First-principles data

We ran r2SCAN+rVV10 on the etch step (*O)3Si(CF3) + H2O(g) → (*O)3Si(OH) + CHF3(g) (H2O replacing CF3) on α-cristobalite SiO₂(101) at a single-silanol coverage of 4.9 groups/nm² (simulation box with 1.63 nm² in-plane area) and found that its Si-O distance at the transition state (a bond that the reaction forms) is 1.74 Å, its C-H distance at the transition state (a bond that the reaction forms) is 1.76 Å, its O-H distance at the transition state (a bond that the reaction breaks) is 1.02 Å, its Si-C distance at the transition state (a bond that the reaction breaks) is 2.58 Å and its lower bound on the transition state's imaginary frequency is 577 cm-1.

We ran r2SCAN+rVV10 on the etch step (*Si)2(*SiH)SiH + H2O(g) → (*Si)2(*SiH)Si(OH) + H2(g) (H2O replacing H) on Si(100)-(2×1), with one H on each dimer atom (1.18 nm² cell) and found that its Si-O distance at the transition state (a bond that the reaction forms) is 1.89 Å, its H-H distance at the transition state (a bond that the reaction forms) is 1.15 Å, its O-H distance at the transition state (a bond that the reaction breaks) is 1.13 Å, its Si-H distance at the transition state (a bond that the reaction breaks) is 1.76 Å and its lower bound on the transition state's imaginary frequency is 1144 cm-1.